r2SCAN+rVV10 gives the band of the skeletal bend at CH bonded to two C and Hf (mixed with the bend of CH bonded to two C and Hf; skeletal bend at Hf bonded to five C and three O; the higher in wavenumber of 2 such; 2 modes per cell) at the reacting site before the step O-Hf(C5H5)(OH)2* + H2O → O-Hf(OH)3* + CpH (earlier: HfCp(NMe2)3 binds at O-H and loses NMe2 as HNMe2, then H2O replaces the grafted group's NMe2 with OH, releasing HNMe2 (twice)) on α-cristobalite SiO2(101) with 4.9 single silanols per nm² (1.6 nm² cell) (remark: such values missed their lab check in r2SCAN+rVV10) an intensity-weighted mean harmonic frequency of 859 cm⁻¹.